{"compound": "Ti(CH3)(NH3)Cp2 adsorbed on N/Ti-terminated TiN(100)", "method": "rev-vdW-DF2", "maximum Ti–C bond distance in the adsorbate [angstrom]": 2.44, "r_max(C–C), adsorbate-internal bonds [angstrom]": 1.43, "Ti–N bond length in the adsorbate [angstrom]": 2.27}